| crystal | space group | theory | result | measured |
|---|---|---|---|---|
| La4Pt6O19 | I23 | HSE06 | size of the largest magnetic moment inside any platinum atomic sphere 0.14 μ_B | - |
| Na2Ti3O7 | P21/m | r2SCAN | C44 56.0 GPa; C55 46.6 GPa; C66 36.7 GPa; C15 5.6 GPa; C25 2.2 GPa; C35 -19.8 GPa | - |
| CrFe6Mn2 | C2/m, monoclinic | r2SCAN | local magnetic moment on Cr -2.94 μ_B; local magnetic moment on Mn 3.26 μ_B | - |
| CuLi5Se3 | C2/c, monoclinic | r2SCAN | NN Cu–Se separation 2.50 Å; NN Li–Se separation 2.53 Å | - |
| Ta6RuRh | I4/mmm | r2SCAN | interband imaginary permittivity ε″ at 3 eV 16; interband imaginary permittivity ε″ at 5 eV 14 | - |
| CoGa2Ti2 | I41/amd, tetragonal | r2SCAN | magnetic ordering (Curie) temperature 54 K; molecular-field ordering temperature 67 K; Curie–Weiss temperature 67 K; spin wave (SW) bandwidth WSW 194 meV | - |
| Sr2YMoO6 | P21/c | r2SCAN+U | average volume per atom 14 Å3/atom | - |
| InSe | I4/mmm | HSE06 | calculated bandgap energy 0.1 eV | InSe (phase not stated): band gap = 1.3 eV (300 K) |